monoclinic Ge₂SSe [#11] by LDA (remark: doubtful: it includes the strain energy of another functional's geometry) -> formation energy -0.28 eV/atom
K4NaAgCl6 [Cmmm] by GGA-PBE -> formation energy -1.67 eV/atom
WZ InAs by LDA -> formation energy -0.20 eV/atom [experiment: InAs (F-43m): formation enthalpy -58.6 kJ/mol (298 K)]
zincblende AlN by LAK (remark: doubtful: it includes the strain energy of another functional's geometry) -> formation energy -1.59 eV/atom [experiment: AlN (P63mc): formation enthalpy -76.1 kcal/mol (298 K, dissociation pressure)]
orthorhombic Ga₂AlAs₂Sb [#44] by LAK (remark: doubtful: it includes the strain energy of another functional's geometry) -> formation energy -0.38 eV/atom
orthorhombic Ba₂Sr₂IrRhO₈ [#38] by MACE-MPA-0 (machine-learned potential) -> formation energy -2.05 eV/atom
monoclinic GeBiSbTe₄ [#12], ultrathin sheet, layer number N = 1 by rev-vdW-DF2 -> formation energy -0.11 eV/atom
MgScIn5HfO12 [C2] by MACE-MPA-0+D3(BJ) (machine-learned potential) -> formation energy -2.25 eV/atom
Fe9In2GeC3 [P-3m1] by MACE-MPA-0 (machine-learned potential) -> formation energy 0.05 eV/atom
monoclinic Cd₄SSe₃ [#8] by GGA-PBEsol -> formation energy -0.58 eV/atom
tetragonal MnFe [#123] by MACE-MPA-0 (machine-learned potential) -> formation energy 0.04 eV/atom
orthorhombic In₄Al₂B₂Sb₇As [#38] by LDA -> formation energy 0.10 eV/atom